Calculations on the point defect As_Mg in ordered Mg0.125Zn0.875Se (space group F-43m) (ordered alloy, elemental reference states for all atomic chemical potentials) with r2SCAN with HSE06 band edges (remark: not checked against measurements) yield a formation energy with Fermi level in mid gap of 4.07 eV and a most stable charge with Fermi level in mid gap of 1 e.

Calculations on a nearest-neighbor S_As–Ga_As pair in gallium(III) arsenide (GaAs) (charge +1, spin 1, about Cs symmetry, nucleus: As with 4 Ga at 2.45 to 2.47 Å, 4.02 Å from the atom with the most spin, mean of 2 alike) with DD-PBE0 on HSE06 geometries (remark: the ground state is unsure) yield a quadrupole coupling eQVzz/h of ⁷⁵As of 15.8 MHz and a net spin on the atom (in its Voronoi cell) of 0.065 electrons.